Computed values

hydroxylated monoclinic HfO2(-111), with 2.3 terminal OH and 2.3 bridging OH per nm², surface Hf atom (bonded to 6 O, and to O of the adsorbate; 1.6 Å below the adsorbate-free surface's top heavy atom; one of 2 alike) beside the adsorbed product of the step O-H* + VO(OiPr)3 → O-VO(OiPr)2* + iPrOH, coverage 0.76 per nm² by r2SCAN+rVV10 (remark: the product may have lower forms) -> minimum Hf–O bond length 2.04 angstrom, longest Hf–O bond length 2.22 angstrom, Hf–O(ads) bond length 2.20 angstrom